We ran HSEsol on monoclinic PbTi3O7 [P21/m] (-2% axial strain in the [100] direction) and found that its computed E_gap is 3.22 eV.
When tetragonal FeSnAl [I4mm] is calculated with PBEsol+DMFT, the long-time d-shell moment in the paramagnet (maximum over sites) is 0.869 Bohr magnetons, the maximum short-time (τ = 0) d-shell moment is 1.827 Bohr magnetons and the quasiparticle mass enhancement is 2.836.